Simulation summary

We ran r²SCAN+rVV10 on ordered HgSe0.25S0.75 (Pmn21) and found that its shear modulus is 13 GPa and its Young's modulus is 35 GPa.

When TiRh3Zn2 (Cmmm) is calculated with r2SCAN, the shear modulus is 86 GPa and the Young's modulus is 226 GPa.

When CrCo4 (I4/m) is calculated with r2SCAN, the shear modulus is 105 GPa and the Young's modulus is 258 GPa.

We ran r²SCAN+rVV10 on double perovskite La2MgSnO6 and found that its shear modulus is 80 GPa and its Young's modulus is 204 GPa.

We ran r2SCAN on Nb4W2Mo3 (P-3m1) and found that its shear modulus is 96 GPa and its Young's modulus is 255 GPa.

We ran r2SCAN on Mg2Ir5GaB2 (P4/mbm) and found that its shear modulus is 120 GPa and its Young's modulus is 309 GPa.

We ran r2SCAN on alpha-Zn3V2O8 and found that its shear modulus is 52 GPa and its Young's modulus is 138 GPa.

When Sc4ZrN5 (Immm) is calculated with LDA, the shear modulus is 183 GPa and the Young's modulus is 437 GPa.

We ran r2SCAN on Na2Mg2C12O12·2H2O (P21/c) and found that its shear modulus is 24 GPa and its Young's modulus is 62 GPa.

When Nd4Cu2O7 (C2/m) is calculated with r2SCAN, the shear modulus is 50 GPa and the Young's modulus is 133 GPa.

We ran r²SCAN+rVV10 on La3ScO (Pm-3m) and found that its shear modulus is 32 GPa and its Young's modulus is 82 GPa.

When Hf4C3N (R-3m) is calculated with r²SCAN+rVV10, the shear modulus is 205 GPa and the Young's modulus is 486 GPa.

We ran r2SCAN on Bi2O2Te (I4/mmm) and found that its shear modulus is 35 GPa and its Young's modulus is 92 GPa.

When RbBa2As5 (Cmc21) is calculated with r²SCAN+rVV10, the shear modulus is 17 GPa and the Young's modulus is 44 GPa.

We ran r²SCAN+rVV10 on InSb3Se6 (P21/m) and found that its shear modulus is 17 GPa and its Young's modulus is 42 GPa.

When Li2SnN2 (P-3m1) is calculated with r2SCAN, the shear modulus is 98 GPa and the Young's modulus is 234 GPa.

When HoNiGe3 (Cmmm) is calculated with r2SCAN, the shear modulus is 68 GPa and the Young's modulus is 168 GPa.

We ran r²SCAN+rVV10 on Ag5Hg4P8Cl5 (C2/m) and found that its shear modulus is 21 GPa and its Young's modulus is 56 GPa.

When 15R-ZnS (R3m) is calculated with r²SCAN+rVV10, the shear modulus is 35 GPa and the Young's modulus is 92 GPa. When ZnS (F-43m) is measured, the Young's modulus is 74.5 GPa (Cleartran). When ZnS (cubic, F-43m) is measured, the shear modulus is 33 GPa (polycrystal, 293 K, isotropic average from single-crystal data).

We ran PBEsol on Hf6CN2 (P-31m) and found that its shear modulus is 61 GPa and its Young's modulus is 163 GPa.

When Mg3Rh4Al (P4/mmm) is calculated with r2SCAN, the shear modulus is 78 GPa and the Young's modulus is 199 GPa.

We ran r2SCAN on orthorhombic CrB and found that its shear modulus is 239 GPa and its Young's modulus is 560 GPa.

When Zr3O2 (R-3c) is calculated with r2SCAN, the shear modulus is 109 GPa and the Young's modulus is 274 GPa.

When InNb3O9 (P21) is calculated with r2SCAN, the shear modulus is 43 GPa and the Young's modulus is 111 GPa.